formula & symmetry & case & functional & remark & result \\
\hline
TiSi2 & No. 70 & C54 structure, axes b < a < c, in tension along [001], other stresses relaxed & r2SCAN meta-GGA & past the first instability in r2SCAN & stiffness of the softest long-wavelength acoustic wave (at 10% tensile strain) -59.3 GPa; stiffness of the softest long-wavelength acoustic wave (at 17.5% tensile strain) -16.1 GPa \\
Al2Ca & No. 227 & Al vacancy (V_Al) & r2SCAN + dilute-defect thermodynamics with r2SCAN vibrations & this method missed its lab check on diffusion in compounds & log10 of the equilibrium concentration per lattice site at 400 °C (stoichiometric crystal) -9.0; log10 of the equilibrium concentration per lattice site at 400 °C (0.2 at.% excess Al) -11.2; log10 of the equilibrium concentration per lattice site at 400 °C (0.2 at.% excess Ca) -5.8 \\
NiSi & Pnma & MnP-type structure, axes b < a < c, in shear on (101) along [010], other stresses relaxed & r2SCAN meta-GGA & - & lowest phonon frequency (of the zone-centre optical modes, negative if imaginary, at 10.5% shear strain) 4.30 THz \\
amorphous Ga-Zn oxide (Ga:Zn = 1:1) & - & O atom (bonded to 2 Ga and 1 Zn; 3.51 Å from the defect) at an O vacancy holding two H (charge +2; as one H on metal and a hydroxyl; the missing O was bonded to 2 Ga and 1 Zn; nearest metals Ga at 1.7 Å, Ga at 2.1 Å, Zn at 2.2 Å, Zn at 3.3 Å and Zn at 3.5 Å) & LAK on r2SCAN geometries & such values missed their lab check; a learned potential made the glass & quadrupole coupling C_Q of ¹⁷O 4.75 MHz \\
zinc-blende BP & No. 216 & Cr replacing B (Cr_B), charge +1, 2 unpaired electrons, no free-carrier scattering, 1e20 defects/cm³, 300 K, relaxation-time approximation & r2SCAN + T-matrix and Boltzmann transport & this method missed its lab check on dopants that give free carriers; leaves out scattering by the defect's spin or reorientation & phonon frequency (below which 50% of the heat is carried) 3.0 THz; phonon mean free path (below which 50% of the heat is carried) 440 nm \\
CH2CCHCCH adspecies on the Al termination of CuAl2(001) (theta phase) & - & - & RPBE//rev-vdW-DF2 & the same calculation in rev-vdW-DF2 missed its lab check & adsorption energy (negative if bound) -2.43 eV; formation energy (against CH4(g) and H2(g)) 7.22 eV \\
[Ga(C3H7NO2)(OH)(H2O)4]²⁺ in aqueous solution & - & octahedral, singlet, ligand bound by 1 carboxyl O, protonated at amine N; ligand, in any protonation state: β-alaninate & ωB97M-V/SMD//B3LYP-D4 with no outer waters & - & HOMO energy -10.728 eV; LUMO energy (may be a diffuse state) 0.319 eV; continuum solvation energy -878.7 kJ/mol; dipole moment (about the center of mass) 11.12 D \\
the aqueous cleavage of the Sn-O bond of Sn(CH3)(OH)2-OSn(OH)2CH3 (a cluster model of a tin-oxo resist) by H2PO4⁻ & - & 3 further explicit waters, etchant at 1 mol/L, a path on which the metal first binds the new group & r2SCAN-D4/SMD//B3LYP-D4 & this method missed its lab check; in ωB97M-V/SMD it lies below a neighboring minimum, so is no barrier from that side; includes the metal's uptake of water; the metal may hold too few waters; forms with a further bridge, which can be much lower, were left out & Gibbs energy of the second transition state relative to the separated reactants (H transfer, 25 °C) -53.6 kJ/mol \\
MoOCl2 adsorbate on Mo(111) & - & - & RPBE//rev-vdW-DF2 & the same calculation in rev-vdW-DF2 missed its lab check & adsorption energy (negative if bound) -4.98 eV; formation energy (against Mo(s), HCl(g), H2O(g) and H2(g)) -4.40 eV \\
a-InGaZnO4 model prepared by cooling at 3 K/ps & - & O atom (neighbours Ga at 1.92 Å (which has 5 O), Zn at 1.97 Å (3 O), In at 2.30 Å (5 O), In at 2.37 Å (6 O); 3.67 Å from the defect) at an O vacancy (charge +2; the missing O was bonded to 1 In, 1 Ga and 1 Zn; nearest metals Zn at 2.3 Å, Zn at 2.8 Å, Ga at 3.0 Å, Ga at 3.0 Å and In at 3.2 Å) & r2SCAN meta-GGA & such values missed their lab check; a learned potential made the glass & quadrupole coupling C_Q of ¹⁷O 2.23 MHz; field-gradient asymmetry η 0.52 \\
otherwise hydrogen-terminated Si(110) surface & - & band of the bend of SiH bonded to three Si (4 modes per cell) at the reacting site before the step SiH3Cl(g) → SiH3* + Cl* (at two bonded surface atoms (bare Si and bare Si)), 1.3 nm² cell & GGA-PBEsol & not checked against measurements; rough, from few k-points & infrared intensity (per cell, summed over both in-plane directions) 1100 km/mol \\
otherwise bare GaN(10-10) & - & reaction NH2* + H* → NH* + H2(g) (elimination from an adsorbed fragment; the group's H leaves with the other site's H, and its N atom bonds to that site) at two bonded surface atoms (Ga-NH2 and N-H), 1.32 nm² cell & r2SCAN+rVV10 & not checked against measurements & reaction energy (to the separated products) 3.89 eV \\